Simulation summary

monoclinic HfO2, Ca–W complex (Ca_Hf–W_Hf), in its lowest form at each charge
functional: r2SCAN
remark: not checked against measurements
minimum principal component of the elastic dipole tensor for q = 0 (positive = expansive): -0.5 eV
intermediate principal elastic dipole component, charge 0 (sign convention: positive = expansive): 3.4 eV
largest principal value of the elastic dipole tensor in charge state 0 (positive for lattice expansion): 4.5 eV

wurtzite AlN in P63mc, S on N's site next to Ti on Al's site, in its lowest form at each charge
functional: DD-r2SCAN
remark: the pair may not be bound; not checked against measurements
minimum principal component of the elastic dipole tensor, charge state +2, Fermi level at the valence band maximum (positive for expansion): 16.9 eV
P2 (principal elastic dipole components ordered P1 ≤ P2 ≤ P3, positive = expansive), q = +2, EF = E_VBM: 16.9 eV
maximum eigenvalue of the elastic dipole tensor Pij for q = +2 and EF = E_VBM (positive = expansive): 25.3 eV

4H-SiC, vanadium incorporated on the Si sublattice adjacent to a C monovacancy, in its lowest form at each charge
functional: DD-r2SCAN
remark: not checked against measurements
minimum principal component of the elastic dipole tensor, charge state +1, Fermi level at the valence band maximum (positive for expansion): -4.5 eV
P2 (principal elastic dipole components ordered P1 ≤ P2 ≤ P3, positive = expansive), q = +1, EF = E_VBM: 3.1 eV
maximum eigenvalue of the elastic dipole tensor Pij for q = +1 and EF = E_VBM (positive = expansive): 3.1 eV

monoclinic ZrO2, N–Y complex (N_O–Y_Zr), in its lowest form at each charge
functional: r2SCAN
remark: the supercell may bias an open shell's anisotropy; not checked against measurements
minimum principal component of the elastic dipole tensor, charge state +1, Fermi level at the valence band maximum (positive for expansion): 7.2 eV
P2 (principal elastic dipole components ordered P1 ≤ P2 ≤ P3, positive = expansive), q = +1, EF = E_VBM: 11.8 eV
maximum eigenvalue of the elastic dipole tensor Pij for q = +1 and EF = E_VBM (positive = expansive): 16.8 eV

zinc blende GaAs in F-43m, #216, S–vacancy complex (S_As–V_Ga), in its lowest form at each charge
functional: DD-r2SCAN
remark: the spin is unsure
minimum principal component of the elastic dipole tensor for q = 0 (positive = expansive): -9.8 eV
intermediate principal elastic dipole component, charge 0 (sign convention: positive = expansive): -9.8 eV
largest principal value of the elastic dipole tensor in charge state 0 (positive for lattice expansion): -0.2 eV

zinc blende AlAs, Be–Si complex (Be_Al–Si_Al), in its lowest form at each charge
functional: HSE06
remark: not checked against measurements
minimum principal component of the elastic dipole tensor for q = 0 (positive = expansive): -7.7 eV
intermediate principal elastic dipole component, charge 0 (sign convention: positive = expansive): -7.7 eV
largest principal value of the elastic dipole tensor in charge state 0 (positive for lattice expansion): -7.5 eV

diamond cubic Si, In–Zn complex (In_Si–Zn_Si), in its lowest form at each charge
functional: DD-r2SCAN
minimum principal component of the elastic dipole tensor, charge state -1, Fermi level at the valence band maximum (positive for expansion): -2.3 eV
P2 (principal elastic dipole components ordered P1 ≤ P2 ≤ P3, positive = expansive), q = -1, EF = E_VBM: 13.3 eV
maximum eigenvalue of the elastic dipole tensor Pij for q = -1 and EF = E_VBM (positive = expansive): 13.3 eV

cubic B1 N1 in F-43m, #216, Be–C complex (Be_B–C_B), in its lowest form at each charge
functional: DD-r2SCAN
remark: the pair may not be bound; not checked against measurements
minimum principal component of the elastic dipole tensor, charge state -2, Fermi level at the valence band maximum (positive for expansion): 6.7 eV
P2 (principal elastic dipole components ordered P1 ≤ P2 ≤ P3, positive = expansive), q = -2, EF = E_VBM: 14.9 eV
maximum eigenvalue of the elastic dipole tensor Pij for q = -2 and EF = E_VBM (positive = expansive): 29.1 eV

wurtzite GaN, Fe–Si complex (Fe_Ga–Si_Ga), in its lowest form at each charge
functional: HSE06
remark: not checked against measurements
minimum principal component of the elastic dipole tensor for q = 0 (positive = expansive): -4.8 eV
intermediate principal elastic dipole component, charge 0 (sign convention: positive = expansive): -3.9 eV
largest principal value of the elastic dipole tensor in charge state 0 (positive for lattice expansion): -1.8 eV

B4 ZnO, Sn–H complex (Sn_Zn–H_i), in its lowest form at each charge
functional: r2SCAN
remark: not checked against measurements
minimum principal component of the elastic dipole tensor, charge state +1, Fermi level at the valence band maximum (positive for expansion): 11.7 eV
P2 (principal elastic dipole components ordered P1 ≤ P2 ≤ P3, positive = expansive), q = +1, EF = E_VBM: 13.0 eV
maximum eigenvalue of the elastic dipole tensor Pij for q = +1 and EF = E_VBM (positive = expansive): 17.5 eV

alpha-quartz GeO2, Al–P complex (Al_Ge–P_Ge), in its lowest form at each charge
functional: HSE06
remark: the supercell may bias an open shell's anisotropy; not checked against measurements
minimum principal component of the elastic dipole tensor, charge state +1, Fermi level at the valence band maximum (positive for expansion): -3.3 eV
P2 (principal elastic dipole components ordered P1 ≤ P2 ≤ P3, positive = expansive), q = +1, EF = E_VBM: -2.5 eV
maximum eigenvalue of the elastic dipole tensor Pij for q = +1 and EF = E_VBM (positive = expansive): 0.6 eV

beta-Ga2O3 in C2/m, #12, Ti–Zn complex (Ti_Ga–Zn_Ga), in its lowest form at each charge
functional: HSE06
remark: not checked against measurements
minimum principal component of the elastic dipole tensor for q = 0 (positive = expansive): 4.9 eV
intermediate principal elastic dipole component, charge 0 (sign convention: positive = expansive): 5.3 eV
largest principal value of the elastic dipole tensor in charge state 0 (positive for lattice expansion): 6.0 eV